Simulation summary

When Sr3CeS7 (Imm2) is calculated with r2SCAN+rVV10, the E_form is -1.92 eV per atom.